Calculated properties

## SnGeO₄ in #65
HSE06 results
calculated band gap: 3.06 eV